RhCl2 adsorbed on Rh(111) already carrying 15.9 Si adatoms per square nanometre (1.01 nm² cell) was studied in rev-vdW-DF2 (remark: a bond is so stretched that an adsorbate may be little more than its pieces), where its minimum adsorbate–surface Rh–Si distance equals 2.23 Å, its nearest-neighbour distance from adsorbate Rh to surface Rh equals 3.07 Å, its minimum adsorbate–surface Cl–Si distance equals 2.17 Å and its d(Rh–Cl) in the adsorbate equals 2.27 Å.

Within rev-vdW-DF2, Rh(C2H4)Cp adsorbed on Si-terminated MnP-type RhSi(011) (axes b < a < c) is found to have a minimum adsorbate–surface Rh–Si distance of 2.48 Å, a nearest-neighbour distance from adsorbate Rh to surface Rh of 2.96 Å, a longest Rh-C bond length in the adsorbate of 2.35 Å and a r_max(C–C), adsorbate-internal bonds of 1.44 Å.